DFT results

C₁₂H₁₆CoN₂O₆ (space group C2/c, no. 15) by r2SCAN+rVV10 -> net magnetization 0.00 Bohr magnetons per atom
Co2Ti3P6TeO24 (space group R3) by r2SCAN+U -> net magnetization 0.11 Bohr magnetons per atom
LiEu2(CN2)I3 (space group Fd-3m) by r²SCAN -> net magnetization 1.56 Bohr magnetons per atom
NiPdF₆ (space group R-3, no. 148) by r2SCAN+U -> net magnetization 0.25 Bohr magnetons per atom [measured: saturation moment per atom 0.177 μB (LiSbF6 type, 4.2 K, magnetization vs 1/H)]
FeCo₃Ga₄ (space group P4/mmm, no. 123) by r²SCAN -> net magnetization 0.01 Bohr magnetons per atom
Rb₂KUCl₈ (space group P2/m, no. 10) by r2SCAN+U -> net magnetization 0.08 Bohr magnetons per atom
Ti₅NbFe₄ (space group P4/mmm, no. 123) by r²SCAN -> net magnetization 0.00 Bohr magnetons per atom
C₈H₈Cu₂Mo₄N₄O₁₃ (space group P-1, no. 2) by r2SCAN+rVV10 -> net magnetization 0.00 Bohr magnetons per atom
Sr(VO)₂(AsO₄)₂ (space group P2₁2₁2₁, no. 19) by r2SCAN+U -> net magnetization 0.00 Bohr magnetons per atom
Ti₄Fe₃Rh (space group P4/mmm, no. 123) by r²SCAN -> net magnetization 0.13 Bohr magnetons per atom
YbMnF7 (space group P21) by r2SCAN+U -> net magnetization 0.22 Bohr magnetons per atom
Gd₃SiSe₂ (space group Immm, no. 71) by r2SCAN+rVV10 -> net magnetization 0.00 Bohr magnetons per atom
Na₂CaPaS₄ (space group P2/m, no. 10) by r²SCAN -> net magnetization 0.00 Bohr magnetons per atom
YMn₉Fe₃ (space group C2/m, no. 12) by r²SCAN -> net magnetization 0.09 Bohr magnetons per atom
C14 YbOs₂ by r²SCAN -> net magnetization 0.00 Bohr magnetons per atom
Ca2PbCoCl8 (space group P2/m) by r2SCAN+U+rVV10 -> net magnetization 0.00 Bohr magnetons per atom